Calculated properties

Compound & Space group & Case & Functional & Magnetic moment per atom [μB/atom] \\
\hline
RuPdGe & P4/nmm, tetragonal & - & PBE & 0.2 \\
TiVO$_{4}$ & P2$_{1}$/c, monoclinic & - & PBE+U & 0.2 \\
VSnS$_{4}$ & P3m1, trigonal & -1.5% (0001) biaxial strain & LDA+U & 0.2 \\
Cu$_{2}$NiTe$_{3}$ & P-6m2, hexagonal & - & HSEsol & 0.2 \\
HfV & P-6m2 & - & PBEsol & 0.5 \\
VMnP & P4/nmm & - & PBE & 0.3 \\
Co$_{3}$PdFe$_{3}$ & R3, rhombohedral & - & LDA & 1.8 \\
CaFe$_{3}$V$_{4}$O$_{12}$ & C2/m, monoclinic & - & PBE+U & 0.2 \\